r²SCAN on HSE06 geometries predicts that substitutional carbon on the oxygen site complexed with substitutional yttrium on the aluminum site (C_O–Y_Al) in sapphire (Al2O3) (charge -1, spin 1/2, about C1 symmetry, nucleus: Al with 5 O at 1.88 to 2.09 Å and 1 C at 1.96 Å, 1.96 Å from the atom with the most spin) has an e²qQ/h of ²⁷Al of -13.7 MHz and a N↑ − N↓ in the atom's Voronoi cell of 0.004 electrons.
DD-PBE0 on HSE06 geometries predicts that substitutional beryllium on the aluminum site complexed with substitutional germanium on the aluminum site (Be_Al–Ge_Al) in AlN (charge +1, spin 1/2, about C1 symmetry, nucleus: Al with 4 N at 1.86 to 1.90 Å, 1.89 Å from the atom with the most spin) has an e²qQ/h of ²⁷Al of 4.78 MHz and a N↑ − N↓ in the atom's Voronoi cell of -0.002 electrons.